DFT results

1. InGaBAs3 (Imm2), C substituting for As (next to 2 B), 1 in 15: r2SCAN+D3(BJ) substitution energy 1.99 eV
2. Ba2CrNbO6 (Fm-3m), neutral O vacancy, 40-atom cell: TM (remark: not the ground state) net spin moment of the cell 12 μB, largest spin moment on one atom 3.076 μB
3. GaInSeTe (P63mc), two-dimensional (2D) nanosheet, 1-layer: r2SCAN+rVV10 cleavage energy 0.25 J/m²
4. Sc5RuAu4 (P4/mmm): HSE06 density of states within about 0.4 eV of the Fermi level 0.473 states/eV per atom
5. (110)-oriented C2Hf8N3 surface (C2/m), 11.0 Å thick film: LDA calculated band gap 0.00 eV
6. (110)-oriented RuZn4 surface (I4/m), 4.4 Å thick film: PBEsol+DMFT largest lasting moment of a d shell in the paramagnet 0.203 μB, largest instantaneous moment of a d shell 1.310 μB, mass enhancement of the quasiparticles 1.201
7. CaPt2O4 (P42/mmc): r²SCAN density of states within about 0.4 eV of the Fermi level 0.604 states/eV per atom
8. Ag4CuAuV2Te8 (I-4m2): rSCAN calculated band gap 0.62 eV
9. (010)-oriented Al7Co2Fe2 surface (C2/m), 11.1 Å thick film: PBEsol surface energy 2.21 J/m²
10. (101)-oriented CaPt3Sc2 surface (P4/mmm), 12.4 Å thick film: HSE06 work function 3.45 eV
11. Ce2U2B3C5 (Pmm2): HSE06 calculated band gap 0.00 eV
12. ZrCoNiZn (F-43m), (110) surface, 8.5 Å film: OFR2 work function 3.97 eV
13. BaReF6 (R-3m), (11-20) surface, 11.2 Å film: HISS electron affinity 3.09 eV
14. C2CaRhRu (I-4m2): r2SCAN+SOC volume 14.0 Å³ per atom
15. SrHI, S substituting for I in a sheet, 1 in 8: r2SCAN+rVV10 substitution energy 2.00 eV
16. Cu4HfMg (F-43m), Co_Cu defect, 1 out of 16: HSE06 density of states within about 0.4 eV of the Fermi level 0.395 states/eV per atom